crystal	symmetry	case	functional	remark	result
amorphous indium gallium oxide with an atomic In:Ga ratio of 1:5	-	O atom (bonded to 1 In and 2 Ga; 3.83 Å from the defect) at an O vacancy holding one H (charge +1; as H on metal; the missing O was bonded to 3 Ga; nearest metals Ga at 1.8 Å, Ga at 2.0 Å, Ga at 2.1 Å, Ga at 3.1 Å and Ga at 3.6 Å)	LAK on r2SCAN geometries	such values missed their lab check; a learned potential made the glass	quadrupole coupling C_Q of ¹⁷O 4.52 MHz
As at the Σ9 (114)[1-10] symmetric tilt grain boundary in bcc Mo	-	one solute atom per 0.84 nm²	RPBE	the same calculation in r2SCAN missed its lab check	segregation energy from a substitutional site in bulk Mo (negative if bound) (most stable site) -1.41 eV
alpha-Al2O3	R-3c, #167	(Si_Al + Zr_Al) complex, charge +1, spin 1/2, about C1 symmetry, nucleus: Si with 6 O at 1.69 to 1.91 Å, part of the defect, 3.31 Å from the atom with the most spin	HSE06	this charge is never the stable one; the isotropic part lacks core polarization	principal ²⁹Si hyperfine value (smallest in size) -69.3 MHz; principal ²⁹Si hyperfine value (middle in size) -69.6 MHz; principal ²⁹Si hyperfine value (largest in size) -74.9 MHz
amorphous In-Ga-Zn-O (In:Ga:Zn = 2:3:1)	-	O atom (bonded to 1 In and 2 Ga; 2.60 Å from the defect) at interstitial H (charge -1; as H on metal; nearest metals In at 1.7 Å, In at 3.0 Å, Ga at 3.1 Å, Ga at 3.3 Å and Ga at 3.6 Å)	r²SCAN	not checked against measurements; a learned potential made the glass; usually not the lowest form at this charge; without the cell's charged background, about 0.2 eV higher per unit of positive charge; with the core hole its sign may differ	initial-state O 1s binding-energy shift (relative to its element's mean in the defect-free film) -0.06 eV; initial-state O 1s binding-energy shift (relative to the same atom without the defect) -0.20 eV
bare β-Ga2O3 (010) surface	-	N atom (bonded to 2 C, and to Ga of the surface) of intact adsorbed pyridine, surface concentration Γ = 0.73 nm⁻²	PBEsol ΔSCF on r2SCAN+rVV10 geometries	not checked against measurements; the surface is metastable, as it has a lower form; less sure, as electrons probably drifted into a level that the hole pulls down	core-level N 1s binding-energy shift (relative to N bonded to 2 C in gaseous pyridine) 1.58 eV
bare InP (110) substrate	-	O atom (bonded to H and O, and to In of the surface) of intact adsorbed H2O2, surface concentration Γ = 0.68 nm⁻²	r2SCAN ΔSCF on r2SCAN+rVV10 geometries	not checked against measurements; at best metastable, as a reacted form is lower	initial-state part of the O 1s shift (relative to O bonded to H and O in gaseous H2O2) 1.15 eV
Al(100) + 6.3 Br/nm² (adsorbed on the bare surface)	-	reaction Br(g) → Br(surface), cell area 1.27 nm²	r2SCAN+rVV10	this method missed its lab check; a rebuilt layer, which a real surface needn't reach	mean reaction energy (from zero up to this coverage) -3.20 eV
NiCl adsorbed on Ni/Si-terminated NiSi(111) precovered with 2.6 Si per nm²	-	1.16 nm² cell	rev-vdW-DF2	-	net Bader charge on the adsorbate -0.97 e; work function change on adsorption 0.09 eV; highest harmonic wavenumber of the adsorbate 283 cm-1